cubic BAs in F4̄3m by SCAN → calculated band gap 1.42 eV; vs experimental value: band gap 1.8 eV (approximate value)
rock-salt MgS in Fm-3m, +3% uniaxial strain along [001] by revPBE+D3(BJ) → energy relative to the unstrained cell 6.908 meV/atom, uniaxial stress, positive in tension 4.288 GPa